Computed values

We ran PET-OMat-S (machine-learned potential) on the (100) surface plane of VTiO<sub>4</sub> in Cmmm (slab thickness = 13.0 Å) and found that its surface energy is 0.28 J/m².

When the (110) surface plane of InGa<sub>2</sub>P<sub>3</sub> in Cmc2<sub>1</sub> (slab thickness = 11.6 Å) is calculated with r²SCAN, the surface energy is 0.71 J/m².